## CdSiO3 (C2/c), at 2 GPa
MACE-MPA-0 (machine-learned potential) results
H − H(Pmn21): -216.0 meV per atom